Within r²SCAN, Sc6MoSb2 (P-62m) is found to have an interband ε2 (0.5 eV) of 49, an interband ε2 (0.75 eV) of 36, an interband ε2 (1 eV) of 26, an interband ε2 (1.25 eV) of 25, an interband ε2 (1.5 eV) of 25 and an interband ε2 (2 eV) of 18. Within r²SCAN, Sr3Au11 (Immm) is found to have an interband ε2 (0.5 eV) of 49, an interband ε2 (0.75 eV) of 59, an interband ε2 (1 eV) of 51, an interband ε2 (1.25 eV) of 33, an interband ε2 (1.5 eV) of 22 and an interband ε2 (2 eV) of 8.8. Within r²SCAN, Y6Ir2Ge (Immm) is found to have an interband ε2 (0.5 eV) of 62, an interband ε2 (0.75 eV) of 41, an interband ε2 (1 eV) of 30, an interband ε2 (1.25 eV) of 27, an interband ε2 (1.5 eV) of 24 and an interband ε2 (2 eV) of 19. Within r²SCAN, Fe₆Ga (R-3m, #166) is found to have an interband ε2 (0.5 eV) of 58, an interband ε2 (0.75 eV) of 40, an interband ε2 (1 eV) of 32, an interband ε2 (1.25 eV) of 25, an interband ε2 (1.5 eV) of 21 and an interband ε2 (2 eV) of 18.